Calculated properties

orthorhombic ScZrPtZn (Pmmm) by r²SCAN => electrons per atom (filled shells, Sc 3d) 1.9, band centre from the Fermi level (filled shells, Sc 3d) -2.34 eV, electrons per atom (filled shells, Zr 4d) 3.3, band centre from the Fermi level (filled shells, Zr 4d) -2.49 eV, electrons per atom (filled shells, Pt 5d) 8.9, band centre from the Fermi level (filled shells, Pt 5d) -4.00 eV
monoclinic ordered Rb0.5Na0.5AsO3 (C2/c) by r²SCAN => volume 16.3 Å³ per atom
trigonal RbNiAsF6 (P3) by r2SCAN+U => mean Bader basin volume (Rb) 27.0 Å³, mean Bader basin volume (Ni) 9.4 Å³, mean Bader basin volume (As) 12.7 Å³, mean Bader basin volume (F) 15.4 Å³
TiSbS4 (P2/m) by r2SCAN+rVV10 => band centre from the Fermi level (filled shells, S 3p) -3.02 eV